NbGa5La3O14 (space group No. 5); r2SCAN; VB effective density of states at 300 K 9.2e+20 cm⁻³
Mo2GdFrO8 (space group No. 164); r2SCAN+U; VB effective density of states at 300 K 8.5e+20 cm⁻³; splitting between the top valence band and the next same-spin band 0.00 eV; magnitude of the VBM offset between spin channels 0.03 eV
Ru2Yb5O12 (space group No. 12); r2SCAN; VB effective density of states at 300 K 4.5e+20 cm⁻³; splitting between the top valence band and the next same-spin band 0.00 eV; magnitude of the VBM offset between spin channels 0.02 eV
FeTa3P6O24 (space group No. 146); r2SCAN+U; VB effective density of states at 300 K 1e+21 cm⁻³; splitting between the top valence band and the next same-spin band 0.00 eV; magnitude of the VBM offset between spin channels 0.02 eV
GaGe4V20S40 (space group No. 82); r2SCAN; VB effective density of states at 300 K 5.3e+20 cm⁻³; splitting between the top valence band and the next same-spin band 0.00 eV; magnitude of the VBM offset between spin channels 0.04 eV
Co2SrBaO6 (space group No. 187); r2SCAN+U; VB effective density of states at 300 K 1.8e+20 cm⁻³; splitting between the top valence band and the next same-spin band 0.26 eV; magnitude of the VBM offset between spin channels 0.25 eV
AgS2O7 (silver(II) pyrosulfate) (space group No. 2); r2SCAN; VB effective density of states at 300 K 2.6e+20 cm⁻³; splitting between the top valence band and the next same-spin band 0.41 eV; magnitude of the VBM offset between spin channels 0.13 eV
Cr5ZnS8 (space group No. 119); r2SCAN; VB effective density of states at 300 K 1.3e+20 cm⁻³; splitting between the top valence band and the next same-spin band 0.00 eV; magnitude of the VBM offset between spin channels 1.12 eV
WZrO4 (space group No. 141); r2SCAN+U; VB effective density of states at 300 K 4.1e+20 cm⁻³; splitting between the top valence band and the next same-spin band 0.00 eV; magnitude of the VBM offset between spin channels 1.16 eV
SnCo2RbCl8 (space group No. 148); r2SCAN+U+rVV10; VB effective density of states at 300 K 5.5e+20 cm⁻³; splitting between the top valence band and the next same-spin band 1.01 eV; magnitude of the VBM offset between spin channels 1.13 eV
Sr(VO)2(PO4)2·4H2O (space group No. 9); r2SCAN+U; VB effective density of states at 300 K 2.4e+20 cm⁻³; splitting between the top valence band and the next same-spin band 0.00 eV; magnitude of the VBM offset between spin channels 1.43 eV
C18H26N4NiO4 (space group No. 2); r2SCAN+rVV10; VB effective density of states at 300 K 6.7e+20 cm⁻³; splitting between the top valence band and the next same-spin band 0.37 eV; magnitude of the VBM offset between spin channels 0.29 eV
TiK2RbBr6 (space group No. 1); r2SCAN+U+rVV10; VB effective density of states at 300 K 6.1e+20 cm⁻³; splitting between the top valence band and the next same-spin band 1.04 eV; magnitude of the VBM offset between spin channels 1.11 eV
MnF3 (manganic fluoride) (space group No. 150); r2SCAN+U; VB effective density of states at 300 K 1e+20 cm⁻³; splitting between the top valence band and the next same-spin band 0.22 eV; magnitude of the VBM offset between spin channels 2.41 eV
C10H9CuN3O6PV (space group No. 2); r2SCAN+rVV10; VB effective density of states at 300 K 2.3e+20 cm⁻³; splitting between the top valence band and the next same-spin band 0.13 eV; magnitude of the VBM offset between spin channels 0.04 eV